First-principles data

According to DFT (r2SCAN), V_Si near the interface of SiO2 on the polar faces of 4H-SiC (in the 4H-SiC, 3.2 Å away from interface 1 with SiO2, Si face (0001)) (remark: one site in one model; the defect moves or rebonds away from this site; the same calculation in HSE06 missed its lab check) has a thermodynamic transition level ε(+2/+1) relative to the 4H-SiC valence band maximum of 0.78 eV and a thermodynamic transition level ε(+1/-1) relative to the 4H-SiC valence band maximum of 1.22 eV.
At the hybrid DFT (HSE06) level, an O vacancy near the Al2O3/4H-SiC(0001) interface (4H-SiC(000-1)/a-Al2O3, C face, interface 2, 2.2 Å into a-Al2O3, site coordinated by 3 Al) (remark: one site in one model; a metastable level; includes a wider rearrangement of the stack; not converged with the cell's size; a lower structure may be missing; this method missed its lab check) shows a thermodynamic transition level ε(+2/+1) relative to the 4H-SiC valence band maximum of 1.75 eV, an E_C − ε(+2/+1) of 4H-SiC of 1.39 eV, a +2/+1 CTL referenced to the VBM of amorphous Al2O3 of 4.00 eV and a separation between the amorphous Al2O3 conduction-band edge and the +2/+1 trap level, E_C − E_t of 1.44 eV.